DFT results

Q: What does HSE06 on r2SCAN geometries give for an O atom (bonded to 2 In and 1 Ga; 2.97 Å from the defect) at an O vacancy holding one H (charge +1; as H on metal; the missing O was bonded to 2 In and 1 Ga; nearest metals In at 2.1 Å, In at 2.2 Å, Ga at 2.9 Å, Zn at 3.8 Å and Zn at 4.1 Å) in InGaZnO4 (amorphous, low density, 5.53 g/cm³) (remark: such values missed their lab check; a learned potential made the glass)?
A: The C_Q(¹⁷O) is 5.23 MHz.